Simulation summary

Q: What does DFT-LDA give for Sc₄CSe₂S (space group Cmmm)?
A: The formation energy is -1.63 eV atom⁻¹.

Q: What does r2SCAN meta-GGA give for TaW₃ (space group Immm)?
A: The formation energy is -0.09 eV atom⁻¹.

Task: estimate the SCAN result for Bi₂GeO₅ (space group Cmc2₁) (remark: doubtful: it includes the strain energy of another functional's geometry).
Answer: formation energy -1.50 eV atom⁻¹

Task: estimate the r2SCAN meta-GGA result for Ba2Cu2SO3 (space group Fmmm).
Answer: formation energy -1.51 eV atom⁻¹

Q: What does SevenNet-0+D3(BJ) (machine-learned potential) give for ZnCd4S4Se (space group P1)?
A: The formation energy is -0.69 eV atom⁻¹.

Q: What does HSE06+D3(BJ) give for a two-dimensional (2D) nanosheet of WReSe₄ (space group Pmmn) (1-layer slab) (remark: doubtful: it includes the strain energy of another functional's geometry)?
A: The formation energy is -0.22 eV atom⁻¹.

Task: estimate the rVV10 result for ordered GeS₀.₁₂₅Se₀.₈₇₅ (space group Pm).
Answer: formation energy -0.28 eV atom⁻¹

Task: estimate the HSE06 hybrid DFT result for Mg₂HgTe₃ (space group Cc) (remark: doubtful: it includes the strain energy of another functional's geometry).
Answer: formation energy -0.77 eV atom⁻¹

Q: What does HSE06 hybrid DFT give for Be₂GeSiAs₄ (space group I4̄)?
A: The formation energy is -0.29 eV atom⁻¹.

Q: What does MACE-MPA-0 (machine-learned potential) give for a two-dimensional (2D) nanosheet of NbW₂Mo₂S₁₀ (space group Cm) (1-layer slab) (remark: doubtful: it includes the strain energy of another functional's geometry)?
A: The formation energy is -0.88 eV atom⁻¹.

Task: estimate the vdW-DF3-opt1 result for Sn₂GeSSe₅ (space group Cm).
Answer: formation energy -0.30 eV atom⁻¹

Q: What does HSE06 hybrid DFT give for Ni₃Ga₂Al (space group P3̄m1) (remark: doubtful: it includes the strain energy of another functional's geometry)?
A: The formation energy is -0.54 eV atom⁻¹.

Q: What does optB86b-vdW give for Fr₂GeP₂ (space group Ibam) (remark: doubtful: it includes the strain energy of another functional's geometry)?
A: The formation energy is -0.39 eV atom⁻¹.

Task: estimate the r2SCAN+SOC result for Sc3Au2AlZn3 (space group Cm).
Answer: formation energy -0.65 eV atom⁻¹

Q: What does OFR2 give for PtRhNiAl₃ (space group I4/mmm)?
A: The formation energy is -0.88 eV atom⁻¹.

Task: estimate the vdW-DF3-opt1 result for MoRu₂Al (space group P4/mmm) (remark: doubtful: it includes the strain energy of another functional's geometry).
Answer: formation energy -0.35 eV atom⁻¹

Task: estimate the DFT (PBEsol) result for Ni₇PdCu₄Sn₄ (space group Pmmm).
Answer: formation energy -0.15 eV atom⁻¹

Task: estimate the WC result for HfRu₂Si₂ (space group I4/mmm) (remark: doubtful: it includes the strain energy of another functional's geometry).
Answer: formation energy -0.72 eV atom⁻¹

Q: What does BLYP give for VB₃ (space group C2/m) (remark: doubtful: it includes the strain energy of another functional's geometry)?
A: The formation energy is -0.41 eV atom⁻¹.

Task: estimate the r2SCAN meta-GGA result for Mn₇CrCo (space group Fmm2).
Answer: formation energy 0.50 eV atom⁻¹

Q: What does DFT (PBEsol) give for BaGa₄ (space group I4/mmm)?
A: The formation energy is -0.49 eV atom⁻¹.

Q: What does r2SCAN+SOC give for ordered Zr₀.₇₅Ti₀.₂₅Pd₃ (space group P3̄m1)?
A: The formation energy is -0.80 eV atom⁻¹.

Task: estimate the HSE06 hybrid DFT result for Sr₃ScCrO₆ (space group R3̄c) (remark: not the ground state).
Answer: formation energy -2.98 eV atom⁻¹

Q: What does SevenNet-l3i5 (machine-learned potential) give for Al2Si2S3O3 (space group P1)?
A: The formation energy is -1.62 eV atom⁻¹.

Q: What does optB86b-vdW give for IrNiGe2 (space group Pmc21) (remark: doubtful: it includes the strain energy of another functional's geometry)?
A: The formation energy is -0.32 eV atom⁻¹.

Q: What does DFT-LDA give for RbNa2ReO4 (space group I-4)?
A: The formation energy is -1.82 eV atom⁻¹.

Task: estimate the SevenNet-l3i5 (machine-learned potential) result for In2AlF6 (space group C2/m).
Answer: formation energy -2.77 eV atom⁻¹

Task: estimate the PET-OMat-S (machine-learned potential) result for Hf₂TiCu₃Ga₃ (space group Amm2).
Answer: formation energy -0.33 eV atom⁻¹

Q: What does HSE06 hybrid DFT give for Pd₂Te (space group I4/mmm) (remark: doubtful: it includes the strain energy of another functional's geometry)?
A: The formation energy is -0.43 eV atom⁻¹.

Q: What does r2SCAN+D4 give for a two-dimensional (2D) nanosheet of BiSbTe₃ (space group R3m) (1-layer slab) (remark: doubtful: it includes the strain energy of another functional's geometry)?
A: The formation energy is -0.15 eV atom⁻¹.

Q: What does r2SCAN meta-GGA give for In₆N₃PAs₂ (space group P31m)?
A: The formation energy is -0.02 eV atom⁻¹.

Q: What does DFT (PBEsol) give for SrCa₃Ir₂Rh₆ (space group R3m)?
A: The formation energy is -0.33 eV atom⁻¹.